Calculated properties

compound; case; functional; remark; average distance from In to its nearest neighbors [angstrom]; displacement of the In atom from its ideal lattice site [angstrom]; mean nearest-neighbour distance at the substitution site in the pristine host [angstrom]
In-doped Si (Fd-3m, 2.3×10²⁰ cm⁻³, 0.463 at.% substitutional In); ordered neutral dopants, r2SCAN lattice parameters of the pristine host, site symmetry -43m; r²SCAN; not checked against measurements; 2.523; 0.00; 2.357